Computed values

| Compound | Symmetry | Case | Functional | Volume [Å³ per atom] |
|---|---|---|---|---|
| tetragonal La2Mn2O3Se2 | I4/mmm | in the ferromagnetic phase | DFT-PBE | 18.2 |